Computed values

Compound  Space group  Case  Functional  Electric quadrupole splitting at the iridium nucleus [mm/s]  Electric field gradient Vzz at Ir [×10²¹ V/m²]  (Vxx − Vyy)/Vzz at the Ir site
Ni2MnIrO8  Cmmm  193Ir Mössbauer spectrum  r2SCAN meta-GGA  -3.46  -22.4  0.10
monoclinic CaY2IrO6  P2_1/c, monoclinic  193Ir Mössbauer spectrum  r2SCAN meta-GGA  -5.16  -33.0  0.30